Calculated properties

DFT-PBEsol predicts that CoPdNi4B2 [Pm] has a calculated E$_{gap}$ of 0.00 eV.
DFT (r2SCAN) gives Bi$_5$PbSnBa$_4$ [Pm, No. 6] an average distance from Sn to its 3 nearest neighbors of 3.010 angstrom and an average distance from Pb to its 3 nearest neighbors of 3.105 angstrom.
DD-r2SCANH gives ordered Ga$_{0.4}$Al$_{0.6}$P [Cm, No. 8] a calculated max. energy gap near E$_F$ of 2.343 eV and a calculated E$_{LUMO}$ − E$_{HOMO}$ of 2.343 eV.
DFT-PBEsol gives Al$_3$NiLa$_3$Ge$_2$ [P$\bar{6}$2m, No. 189] an electronic DOS in a window of about ±0.4 eV centered on the Fermi energy of 0.518 states/eV per atom.
DFT (r2SCAN) gives a neutral V vacancy in VPdNi4 [F-43m] (24-atom cell) an average displacement of first-nearest-neighbor atoms away from the defect site of 0.020 angstrom and a maximum change in position of a host atom of 0.029 angstrom.
DFT (r2SCAN) predicts that the (001) surface of VMo2 [I4/mmm] (4.6 Å film) has a net magnetization of 0.62 μB/atom.
AM05 gives GaAlK$_2$Se$_4$ [C2, No. 5] a V/N of 30.9 A^3/atom.
DFT-PBEsol gives an In-on-Ag substitution (InAg) (site 1 of 3) in AlGa$_3$Ag$_4$Ba$_2$ [C222, No. 21] (1/12 substitution) an electronic DOS in a window of about ±0.4 eV centered on the Fermi energy of 0.558 states/eV per atom.